Compound, Symmetry, System, Theory, Remark, Result
In2B3N5, I-4m2, at 2 GPa, DFT (PBEsol), without LO-TO splitting, highest zone-center phonon frequency 1027 cm-1
LT-TiPtGe, -, "+3% biaxial strain in the (110) plane, other dimensions held", DFT (PBEsol), -, lowest optical phonon at the zone centre (negative if imaginary) 171.8 cm⁻¹; mean electronic relative permittivity 20.50; long-wavelength refractive index (mean over directions) 4.527
BaMgPH, P63mc, -2% biaxial strain in the (0001) plane, PBEsol+D3(BJ)+SOC, without LO-TO splitting, highest zone-center phonon frequency 1182 cm-1
WPd3, I4/mmm, at 5 GPa, hybrid DFT (HSE06), without LO-TO splitting, highest zone-center phonon frequency 242 cm-1
YHfB4, P6/mmm, 1 + 1 superlattice, SCAN, -, volume 11 Å³/atom
ordered Rb0.8K0.2H, R-3m, -, DFT (PBEsol), -, shear modulus (Hill average) 9.36 GPa; Young's modulus (Hill average) 22.57 GPa; elastic constant C11 24.54 GPa; elastic constant C12 6.30 GPa; elastic constant C13 7.40 GPa
Sr2Mn2OSe2F2, I4/mmm, -, SevenNet-l3i5 (machine-learned potential), without LO-TO splitting, highest zone-center phonon frequency 434 cm-1
Sc3RuAg2, P4/mmm, -, MS-B86bl, -, volume 19 Å³/atom
Li2LaBiTe4, P2/m, -, DFT (PBEsol), -, bulk modulus 33 GPa
HfZr2Co3Zn3In3, Imm2, -, hybrid DFT (HSE06), -, energy of mixing from ZrCoZnIn and HfCoZnIn in the F-43m structure -0.311 meV/atom
Mg3Y3Zn2Al, P-62m, -, MS0, -, formation energy -0.3 eV/atom
wurtzite GaN, P63mc, +2% biaxial strain in the (10-10) plane, Tersoff (force field), -, "energy relative to the unstrained cell 10.33 meV/atom; mean in-plane stress, positive in tension 7.160 GPa"
Pb3HgTe4, Pm, -, hybrid DFT (HSE06), -, calculated smallest direct gap 1.356 eV
MnAuNi, I4mm, -, SCAN, not the ground state, density of states within about 0.2 eV of the Fermi level 0.501 states/eV per atom; mean Fermi velocity 4.730 10⁵ m/s; spin polarisation near the Fermi level -36.78 %; largest spin moment on one atom 3.878 μB
SnSi4Ge2C, Cm, "-4.5% biaxial strain in the (001) plane, other dimensions held", PET-OMat-S (machine-learned potential), without LO-TO splitting, highest zone-center phonon frequency 770 cm-1
zinc-blende BeS, F-43m, "+2% uniaxial strain along [110], other dimensions held", PET-OMat-S+D3(BJ) (machine-learned potential), -, "energy relative to the unstrained cell 3.398 meV/atom; uniaxial stress, positive in tension 3.852 GPa"
Zn5Se3STe, Cm, "+2% biaxial strain in the (001) plane, other dimensions held", hybrid DFT (HSE06), -, calculated band gap 1.9 eV
W3MoSe8, P-6m2, -1.2% biaxial strain in the (0001) plane, r2SCAN+rVV10, -, lattice constant a 3.261 Å; lattice constant c 26.42 Å; density 8.728 g/cm³; mean distance to the nearest neighbour 2.522 Å; shortest distance from Se to its first shell of neighbours 2.519 Å; longest distance from Se to its first shell of neighbours 2.523 Å
Cs2TiI6, Fm-3m, -, BLYP, -, volume 50 Å³/atom
LiNbO3-type ZnTiO3, R3c, -, hybrid DFT (HSE06), -, volume 10 Å³/atom
PF3, Ama2, -, DFT-LDA, without LO-TO splitting, highest zone-center phonon frequency 832 cm-1
CaB2Se4, Cccm, -, N12, -, volume 21 Å³/atom
MgCrO4, P21/c, on the lattice of MgMoO4, hybrid DFT (HSE06), -, calculated smallest direct gap 4.319 eV
CsNaCdSe2, I-4m2, -, BLYP, -, formation energy -1.2 eV/atom
NiCd3O4, Pmmm, -, hybrid DFT (HSE06), -, calculated band gap 1.1 eV
HfCuSi2, P4/nmm, +2.4% biaxial strain in the (001) plane, DFT (PBEsol), -, volume 15 Å³/atom
Mg2ZnS3, P-3m1, -, DFT (PBEsol), -, density 3.452 g/cm³; mean distance to the nearest neighbour 2.552 Å; lattice constant a 3.628 Å; lattice constant c 8.870 Å; mean distance from the S site to its 6 nearest neighbours 2.564 Å
Mg4ZnS4Te, I-4, -, DFT (r2SCAN), -, formation energy -1.4 eV/atom
BaZnGa2Al, I-4m2, +2% uniaxial strain along [001], hybrid DFT (HSE06), without LO-TO splitting, highest zone-center phonon frequency 245 cm-1
ordered Mg0.5Hg0.5S, P-4m2, -2% uniaxial strain along [100], PET-OMAD-S (machine-learned potential), -, volume 24 Å³/atom
HfPtSi, F-43m, -1% uniaxial strain along [001], DFT (r2SCAN), -, "energy relative to the unstrained cell 0.900 meV/atom; uniaxial stress, positive in tension -1.547 GPa"
SrRu2GeP, I4mm, -, PET-OMat-S (machine-learned potential), -, shear modulus (Hill average) 58.91 GPa; Young's modulus (Hill average) 139.8 GPa; elastic constant C11 201.7 GPa; elastic constant C12 68.01 GPa; elastic constant C13 35.86 GPa; elastic constant C33 75.61 GPa